DFT results

Crystal  Method  Remark  Result
amorphous GeSbTe (atomic ratio Ge:Sb:Te = 13:19:68)  r²SCAN with HSE06's shift  a learned potential made the glass  refractive index at 1550 nm 4.697
amorphous Hf–Al–Ta–O (28.1 at.% Hf, 3 at.% Al, 2.3 at.% Ta and 66.6 at.% O)  r²SCAN with HSE06's shift  a learned potential made the glass  calculated Tauc gap 5.11 eV; refractive index at 633 nm 2.078
amorphous SiN:H (52 at.% Si, 31 at.% N and 17 at.% H, 2.499 g/cc)  r2SCAN  a learned potential made the glass  DC dielectric constant 10.2
amorphous GeS (atomic ratio Ge:S = 47:53)  r²SCAN+rVV10  a learned potential made the glass  mass per unit volume 3.500 g/cm3; elastic modulus 32.4 GPa; mean coordination number (MCN) 2.90; average bond length 2.351 Å; formation energy per atom (E_form) -0.188 eV per atom